First-principles data

| compound | case | theory | remark | transition-state energy (relative to the separated reactants) [eV] | activation barrier (from the adsorbed state) [eV] | shift of the transition-state energy by the inhibitor (inhibited less uninhibited surface, each at its best site) [eV] | reaction energy (from the separated reactants to the adsorbed products) [eV] |
|---|---|---|---|---|---|---|---|
| bare W(110) | reaction HfCl4 → HfCl3* + Cl* at a full inhibitor layer of trichloro(propyl)silane (bound by Si(nPr)Cl3 → SiC3H7* + 3 Cl*; 1.3 per nm²), less one molecule per cell,, 1.48 nm² cell | r²SCAN+rVV10 | not checked against measurements | -2.79 | 0.28 | 0.23 | -3.09 |